Simulation summary

compound; symmetry; functional; optical dielectric constant (real part, 633 nm); ε2 at 633 nm
monoclinic Cu9Ni3La; C2/m; r²SCAN; -6.1; 20